{"compound": "Ge_Rh defect 1.2 Å below the Rh(110) surface", "method": "rev-vdW-DF2", "remark": "this method missed its lab check on pure metals", "E_sub (Ge replacing Rh, solid Ge and Rh as references) [eV]": -1.17, "ΔE_seg (this site minus the equivalent site at 5.2 Å depth) [eV]": -0.44}